{"formula": "Lu3CuSiS7", "sg": "P63", "xc": "DD-r2SCANH with spin-orbit coupling", "calculated band gap [eV]": 3.33}
{"formula": "La₂ThPt₃Ge₃", "sg": "Amm2", "xc": "r2SCAN", "net moment [μB/atom]": 0.00}
{"formula": "ZrTiF₆", "sg": "Fm-3m", "xc": "PBE", "bulk modulus [GPa]": 82}
{"formula": "Be₄In₃Al₅S₁₆", "sg": "P1", "xc": "r2SCAN", "volume [Å³/atom]": 20.7}
{"formula": "nitratine (sodium nitrate)", "xc": "PBE", "bulk modulus [GPa]": 25, "measured": "bulk modulus 26.2 GPa"}
{"formula": "La₄B₇C₉", "sg": "Pmm2", "xc": "PBE", "net moment [μB/atom]": 0.00}
{"formula": "Sb₂O₅ (antimony(V) oxide)", "sg": "P-1", "xc": "r2SCAN", "energy of formation [eV/atom]": -1.28, "measured": "Sb2O5 (C2/c): formation enthalpy -971.9 kJ/mol (298 K)"}
{"formula": "InI (indium(I) iodide)", "sg": "Cmcm", "xc": "r2SCAN", "energy of formation [eV/atom]": -0.54, "measured": "formation enthalpy -116.3 kJ/mol (298 K)"}
{"formula": "EuBeF4", "sg": "I41/a", "xc": "r2SCAN", "energy of formation [eV/atom]": -3.83}
{"formula": "MgV₂O₄", "sg": "P2₁/c", "xc": "PBE+U", "density [g/cm³]": 4.22, "measured": "MgV2O4 (magnesiocoulsonite, spinel, Fd-3m): density 4.31 g/cm³ (natural mineral)"}
{"formula": "PbSiO₃ (lead metasilicate)", "sg": "P2₁2₁2₁", "xc": "PBE", "energy of formation [eV/atom]": -2.15, "measured": "PbSiO3 (phase not stated): formation enthalpy -273.7 kcal/mol (298 K)"}
{"formula": "CoAsS", "sg": "Pmn21", "xc": "r2SCAN", "shear modulus [GPa]": 110, "Young's modulus [GPa]": 263}
{"formula": "PbCuF₄", "sg": "I4/mcm", "xc": "r2SCAN", "density [g/cm³]": 6.53, "energy above competing phases [meV/atom]": -8, "cohesive energy [eV/atom]": 3.91}
{"formula": "SiB₄N₅", "sg": "Imm2", "xc": "PBE", "volume [Å³/atom]": 13.6}
{"formula": "SrIF (strontium fluoroiodide)", "sg": "P4/nmm", "xc": "HSE06+D3", "volume [Å³/atom]": 25.1}
{"formula": "NiSc₂TiO₆", "sg": "R3", "xc": "PBE", "calculated least direct gap [eV]": 1.76}
{"formula": "MgCuGa", "sg": "P-62m", "xc": "r2SCAN", "volume [Å³/atom]": 15.4}
{"formula": "CuSiO₃ (copper metasilicate)", "sg": "Pnma", "xc": "r2SCAN", "largest altermagnetic splitting [eV]": 0.11, "mean altermagnetic splitting [eV]": 0.015, "lead of the best altermagnetic order over the best other [meV per magnetic atom]": 2.4}
{"formula": "K₂S₂ (potassium disulfide)", "sg": "P6₃/mmc", "xc": "HSEsol", "volume [Å³/atom]": 29.3}
{"formula": "MgB₂C₂", "sg": "Pnma", "xc": "r2SCAN", "volume [Å³/atom]": 9.6}
{"formula": "MnV₄O₅", "sg": "C2/m", "xc": "r2SCAN", "volume [Å³/atom]": 9.9}
{"formula": "LiScZn₂Si₂", "sg": "P-3m1", "xc": "PBE", "volume [Å³/atom]": 15.9}
{"formula": "Li5MnN4", "sg": "Pmmn", "xc": "PBE", "net moment [μB/atom]": 0.00}
{"formula": "Cs₂CaSnBr₆", "sg": "Fm-3m", "xc": "G0W0@r2SCAN, before the exciton", "calculated band gap by G0W0, before the exciton [eV]": 5.14}